According to DFT (r2SCAN), MgZn2S3 (space group Cmc21) has a mean static permittivity of 7.8, a mean polar phonon of 45 meV and a mean phonon of 28 meV.

At the DFT (r2SCAN) level, Al₆Ge₅ (space group R-3c, no. 167) shows a mean static permittivity of 37.6, a mean polar phonon of 20 meV and a mean phonon of 25 meV.

In experiments on LiTaO3 (R3c), the static permittivity is 47 (LiNbO3 type, single crystal, at 1 kHz). According to DFT (r2SCAN), ferroelectric LiTaO₃ has a mean static permittivity of 35.8, a mean polar phonon of 83 meV and a mean phonon of 47 meV.

At the DFT (r2SCAN) level, alpha-BaZn2As2 (space group Pnma) shows a mean static permittivity of 22.7, a mean polar phonon of 21 meV and a mean phonon of 16 meV.

According to DFT (r2SCAN), Sr3YIrO6 (space group R-3c) has a mean static permittivity of 13.3, a mean polar phonon of 50 meV and a mean phonon of 36 meV.

At the DFT (r2SCAN) level, layered hexagonal MgMoN₂ shows a mean static permittivity of 15.2, a mean polar phonon of 67 meV and a mean phonon of 57 meV.

At the DFT (r2SCAN) level, CuPt-ordered In₂AsP shows a mean static permittivity of 14.0, a mean polar phonon of 36 meV and a mean phonon of 22 meV.

At the DFT (r2SCAN) level, Ba₂GeSe₄ (space group P2₁/m, no. 11) shows a mean static permittivity of 15.4, a mean polar phonon of 15 meV and a mean phonon of 15 meV.

Experimentally, B4C (rhombohedral, R-3m) has a static permittivity of 10. According to DFT (r2SCAN), B₄C (space group Cm, no. 8) has a mean static permittivity of 7.8, a mean polar phonon of 90 meV and a mean phonon of 93 meV.

According to DFT (r2SCAN), Cd₄TeSe₃ (space group Pmm2, no. 25) has a mean static permittivity of 10.2, a mean polar phonon of 24 meV and a mean phonon of 15 meV.

According to DFT (r2SCAN), Zn₂Mo₃O₈ (space group P6₃mc, no. 186) has a mean static permittivity of 13.4, a mean polar phonon of 64 meV and a mean phonon of 48 meV.

At the DFT (r2SCAN) level, La₆MoO₁₂ (space group R-3, no. 148) shows a mean static permittivity of 31.2, a mean polar phonon of 65 meV and a mean phonon of 35 meV.

When CdSe (P63mc) is measured, the static permittivity is 10 (labelled high frequency). At the DFT (r2SCAN) level, wurtzite CdSe (space group P63mc) shows a mean static permittivity of 9.6, a mean polar phonon of 26 meV and a mean phonon of 15 meV.

According to DFT (r2SCAN), CuBeGaSe₃ (space group Cm, no. 8) has a mean static permittivity of 10.0, a mean polar phonon of 38 meV and a mean phonon of 26 meV.

At the DFT (r2SCAN) level, Ba₄Te₂SeS (space group P2/m, no. 10) shows a mean static permittivity of 12.1, a mean polar phonon of 22 meV and a mean phonon of 12 meV.

At the DFT (r2SCAN) level, CuAu-ordered Ga₂AsP (space group P-4m2, no. 115) shows a mean static permittivity of 12.3, a mean polar phonon of 43 meV and a mean phonon of 27 meV.

According to DFT (r2SCAN), ZnAl₂Te₂Se₂ (space group C2, no. 5) has a mean static permittivity of 9.1, a mean polar phonon of 33 meV and a mean phonon of 22 meV.

According to DFT (r2SCAN), Mg₆TiO₈ (space group Fm-3m, no. 225) has a mean static permittivity of 11.8, a mean polar phonon of 85 meV and a mean phonon of 49 meV.

According to DFT (r2SCAN), Cs₂PdI₂Cl₄ (space group I4/mmm, no. 139) has a mean static permittivity of 25.4, a mean polar phonon of 11 meV and a mean phonon of 15 meV.

At the DFT (r2SCAN) level, Ag2AlBS4 (space group I-4) shows a mean static permittivity of 8.5, a mean polar phonon of 42 meV and a mean phonon of 33 meV.

When BiAlO3 (R3c) is measured, the static permittivity is 94.2 (rhombohedral, ceramic, 298 K). According to DFT (r2SCAN), rhombohedral BiAlO₃ (space group R3c, no. 161) has a mean static permittivity of 48.3, a mean polar phonon of 61 meV and a mean phonon of 45 meV.

According to DFT (r2SCAN), GaAlSb₂ (space group R3m, no. 160) has a mean static permittivity of 13.7, a mean polar phonon of 33 meV and a mean phonon of 22 meV.

At the DFT (r2SCAN) level, Ba₃TeSe₂ (space group Immm, no. 71) shows a mean static permittivity of 12.2, a mean polar phonon of 20 meV and a mean phonon of 11 meV.

At the DFT (r2SCAN) level, Zn3BeO4 (space group Pmn21) shows a mean static permittivity of 8.5, a mean polar phonon of 78 meV and a mean phonon of 48 meV.

Experimentally, CaMg(CO3)2 (R-3) has a static permittivity of 6.8 (dolomite). At the DFT (r2SCAN) level, dolomite CaMg(CO3)2 (space group R-3) shows a mean static permittivity of 7.4, a mean polar phonon of 62 meV and a mean phonon of 71 meV.

According to DFT (r2SCAN), SrTaSbO₆ (space group P-31c, no. 163) has a mean static permittivity of 12.1, a mean polar phonon of 62 meV and a mean phonon of 45 meV.

According to DFT (r2SCAN), InAl₃As₄ (space group P-43m, no. 215) has a mean static permittivity of 11.2, a mean polar phonon of 40 meV and a mean phonon of 27 meV.

As measured, BaTiO3 (R3m) has a static permittivity of 500 (trigonal perovskite, 173 to 203 K, approximate, below 100 MHz). According to DFT (r2SCAN), rhombohedral BaTiO₃ has a mean static permittivity of 42.3, a mean polar phonon of 81 meV and a mean phonon of 40 meV.

According to DFT (r2SCAN), chalcopyrite GaAlAs₂ has a mean static permittivity of 11.7, a mean polar phonon of 40 meV and a mean phonon of 26 meV.

Measurements on BiVO4 (C2/c) find a static permittivity of 68 (ceramic, microwave frequency). According to DFT (r2SCAN), tetragonal zircon BiVO₄ has a mean static permittivity of 39.2, a mean polar phonon of 50 meV and a mean phonon of 43 meV.

Experiment gives Ba2ZnWO6 (Fm-3m) a static permittivity of 28.1 (ceramic, at 8 GHz, sintered at 1340 C). At the DFT (r2SCAN) level, cubic double perovskite Ba₂ZnWO₆ shows a mean static permittivity of 29.3, a mean polar phonon of 64 meV and a mean phonon of 37 meV.

According to DFT (r2SCAN), half-Heusler YNiBi has a mean static permittivity of 22.5, a mean polar phonon of 24 meV and a mean phonon of 17 meV.